DFT results

Compound, Space group, Method, Remark, ΔHf [eV/atom]
cesium magnesium silver sulfide CsMgAgS₂, "Cmme, #67", PBEsol, -, -1.04
tantalum titanium carbide Ta₅Ti₃C₈, "R3m, #160", PBEsol, -, -0.80
ordered Hg₀.₅Zn₀.₅Se₀.₅Te₀.₅, "Pmn2₁, #31", WC, doubtful: it includes the strain energy of another functional's geometry, -0.35
ordered Ba₀.₅Ca₀.₅CuSi, "P3̄m1, #164", r2SCAN, -, -0.36
strontium palladium silicide SrPd₂Si₂, "I4/mmm, #139", SevenNet-l3i5 (machine-learned potential), -, -0.75
ordered Pb₂SnSTe₀.₅Se₁.₅, "Amm2, #38", HSE06, -, -0.45
ordered Ba₂InTe₁.₅Se₂.₅, "P1, #1", r2SCAN, -, -1.50
ordered WSTe₀.₅Se₀.₅, "Imm2, #44", MS-PBEl, doubtful: it includes the strain energy of another functional's geometry, -0.45
intermetallic Fe₃Pt₂Ni, "P4/mmm, #123", PET-OMat-S (machine-learned potential), -, -0.15
schreibersite (Fe₂NiP), -, PET-OMat-S (machine-learned potential), -, -0.39
molybdenum chromium carbide Mo₂Cr₃C₂, "C2/m, #12", r2SCAN+rVV10, -, 0.00
scandium tungsten antimonide Sc₆WSb₂, "P6̄2m, #189", mBEEF, doubtful: it includes the strain energy of another functional's geometry, -0.53
BiS₂Sb₅Se₄Te₃, "P1, #1", r2SCAN-L, doubtful: it includes the strain energy of another functional's geometry, -0.19
silver copper manganese selenide AgCu₂MnSe₄, "I4̄2m, #121", LDA, doubtful: it includes the strain energy of another functional's geometry, -0.15
Al₅AsGaN₂P₃, "Cm, #8", r2SCAN, -, -0.71
scandium silver telluride Sc₆AgTe₂, "P6̄2m, #189", r2SCAN+rVV10, -, -0.70
intermetallic Cu₅Zn₆, "Immm, #71", PET-OMAD-S (machine-learned potential), -, -0.08
K₂S₂Se₂SrZn₂, "Cm, #8", r2SCAN, -, -1.41
Zr4Ta2Si4C, C2/m, BEEF-vdW, -, -0.41
Fe4Pt4Ni, I4/mmm, HSE06, doubtful: it includes the strain energy of another functional's geometry, -0.36
zirconium platinum silicide Zr₂Pt₃Si₄, "Cmce, #64", r2SCAN, -, -0.90
Hg2Zn2S3Se, Cm, r2SCAN, -, -0.57
palladium platinum selenide Pd₃PtSe₈, "R3̄, #148", PBEsol, -, -0.29
intermetallic V₄Mo₂MnFe, "Pmm2, #25", r2SCAN+rVV10, -, -0.07